{"formula": "Pt5RuGe2Si", "sg": "Pm", "xc": "DFT-PBE", "mean distance from the Ru site to its 4 nearest neighbours [Å]": 2.446}